Calculated properties

| formula | symmetry | method | atomic volume [Å3/atom] |
|---|---|---|---|
| La3Ru7 | P321 | r2SCAN | 20 |
| hexagonal MgSe3Zr | P6_3/mmc, No. 194 | r2SCAN+rVV10 | 27 |
| orthorhombic HIrO2 | Pmn2_1, No. 31 | r2SCAN+rVV10 | 8 |
| orthorhombic O2PbZr3 | Immm, No. 71 | r2SCAN+rVV10 | 17 |
| rhombohedral BaBiMgO6Os | R3, No. 146 | HSE06 | 13 |
| rhombohedral Mg5O6V | R-3m, No. 166 | r2SCAN | 9 |
| Rh2TaSn | I4/mmm | r2SCAN | 16 |
| cubic Mn5S8 | F-43m, No. 216 | r2SCAN+rVV10 | 19 |
| orthorhombic Al2O4V | Imma, No. 74 | HSE06 | 10 |
| Ba2La2NbAs5 | Pmc21 | r2SCAN | 31 |
| hexagonal BBe3Si2Zr3 | P-62m, No. 189 | r2SCAN | 14 |
| tetragonal Ge2Mo3 | I4/m, No. 87 | r2SCAN | 15 |